Calculated properties

clean Cu(111), 1-octanethiol adsorbed, surface cell area 1.48 nm²
functional: transition-state theory on r2SCAN+rVV10
molecular desorption activation energy from the local Arrhenius slope at 250 °C: 1.61 eV
log10(ν_des / s⁻¹) for desorption of the intact molecule at 250 °C: 19.1
log10 k_des (k_des in s⁻¹) for desorption of the intact molecule at 150 °C: -0.1
log10 k_des (k_des in s⁻¹) for desorption of the intact molecule at 250 °C: 3.6
log10 k_des (k_des in s⁻¹) for desorption of the intact molecule at 350 °C: 6.1
log10 k_des (k_des in s⁻¹) for desorption of the intact molecule at 450 °C: 7.8